First-principles data

a-InGaZnO4 (low density, 5.24 g/cc), Zn atom (bonded to 4 O at 1.92 to 2.22 Å), quenched, defect-free, sample ID 2; r2SCAN (remark: such values missed their lab check; a learned potential made the glass; the sign means little, as η is near 1); C_Q(⁶⁷Zn): 27.7 MHz; EFG asymmetry parameter η: 0.93